crystal & theory & calculated bandgap [eV] \\
\hline
monoclinic potassium hexachlorostannate & HSE06@PBE & 4.25 \\